Calculated properties

Task: estimate the ωB97M-V//ωB97X-D3(BJ) result for the I⁻ + WO dissociation channel of isolated WOI⁻ (remark: not checked against measurements; a ground state's spin is unsure).
Answer: energy of dissociation at 0 K 2.02 eV

Q: What does ωB97M-V//ωB97X-D3(BJ) give for the gas-phase dissociation TiCl2(NEt2)⁻ → TiCl2 + NEt2⁻ (remark: not checked against measurements)?
A: The energy of dissociation at 0 K is 4.00 eV.

Q: What does ωB97M-V//ωB97X-D3(BJ) give for the gas-phase dissociation Co(iPr-amd)⁺ → Co + iPr-amd⁺ (rearranged) (iPr-amd: N,N'-diisopropylacetamidinato) (remark: not checked against measurements)?
A: The energy of dissociation at 0 K is 2.93 eV.

Task: estimate the ωB97M-V//ωB97X-D3(BJ) result for the gas-phase dissociation InMe3⁻ → InMe2⁻ + CH3 (remark: not checked against measurements).
Answer: energy of dissociation at 0 K 1.71 eV